Calculated properties

CuAuGa (I4mm) | r2SCAN | imaginary part of the interband dielectric function at 3 eV: 12 | imaginary part of the interband dielectric function at 5 eV: 5.0
Hf5Pd9P7 (Amm2) | r2SCAN | imaginary part of the interband dielectric function at 0.5 eV: 30 | imaginary part of the interband dielectric function at 0.75 eV: 31 | imaginary part of the interband dielectric function at 1 eV: 30 | imaginary part of the interband dielectric function at 1.25 eV: 27 | imaginary part of the interband dielectric function at 1.5 eV: 23 | imaginary part of the interband dielectric function at 2 eV: 20
Zr4PtC2 (zirconium platinum carbide) (Cmcm) | r2SCAN | imaginary part of the interband dielectric function at 0.5 eV: 45 | imaginary part of the interband dielectric function at 0.75 eV: 41 | imaginary part of the interband dielectric function at 1 eV: 36 | imaginary part of the interband dielectric function at 1.25 eV: 28 | imaginary part of the interband dielectric function at 1.5 eV: 21 | imaginary part of the interband dielectric function at 2 eV: 13
Ti2Te (titanium telluride) (Cmcm) | r2SCAN | imaginary part of the interband dielectric function at 3 eV: 13 | imaginary part of the interband dielectric function at 5 eV: 9.8
V-W-Ru compound V4W3Ru (Pmmm) | r2SCAN | imaginary part of the interband dielectric function at 0.5 eV: 63 | imaginary part of the interband dielectric function at 0.75 eV: 44 | imaginary part of the interband dielectric function at 1 eV: 44 | imaginary part of the interband dielectric function at 1.25 eV: 42 | imaginary part of the interband dielectric function at 1.5 eV: 36 | imaginary part of the interband dielectric function at 2 eV: 31
Ca-Zr-Pd compound CaZrPd2 (P4/mmm) | r2SCAN | imaginary part of the interband dielectric function at 0.5 eV: 28 | imaginary part of the interband dielectric function at 0.75 eV: 32 | imaginary part of the interband dielectric function at 1 eV: 37 | imaginary part of the interband dielectric function at 1.25 eV: 26 | imaginary part of the interband dielectric function at 1.5 eV: 17 | imaginary part of the interband dielectric function at 2 eV: 10
Ca2Ag3ZnGa4 (P-4m2) | r2SCAN | imaginary part of the interband dielectric function at 0.5 eV: 66 | imaginary part of the interband dielectric function at 0.75 eV: 41 | imaginary part of the interband dielectric function at 1 eV: 25 | imaginary part of the interband dielectric function at 1.25 eV: 18 | imaginary part of the interband dielectric function at 1.5 eV: 15 | imaginary part of the interband dielectric function at 2 eV: 11
Ni6Zn2B (nickel zinc boride) (Fm-3m) | r2SCAN | imaginary part of the interband dielectric function at 0.5 eV: 62 | imaginary part of the interband dielectric function at 0.75 eV: 77 | imaginary part of the interband dielectric function at 1 eV: 69 | imaginary part of the interband dielectric function at 1.25 eV: 45 | imaginary part of the interband dielectric function at 1.5 eV: 26 | imaginary part of the interband dielectric function at 2 eV: 16